DFT results

strontium hafnium zinc antimonide SrHfZn2Sb4 (space group #99), at 2 GPa by DFT (PBE) => atomic volume 24.5 Å3/atom
Ru-Co compound RuCo (space group #156), -1% biaxial strain in the (0001) plane by DFT (PBEsol) => electronic DOS in a window of about ±0.2 eV centered on the Fermi energy 1.084 states/eV per atom, spin polarisation in the vicinity of the Fermi level 0.22 %, largest atomic spin magnetic moment 1.422 μ_B, total energy per atom referenced to zero strain 4.605 meV per atom, average in-plane stress (tensile positive) -6.293 GPa
lanthanum chromium nickel oxide La2CrNiO6 (space group #148) by PBE+U => magnetic moment per atom 0.00 μ_B/atom
lanthanum titanium ruthenium oxide La2TiRuO6 (space group #123) by revPBE => calculated band gap 0.00 eV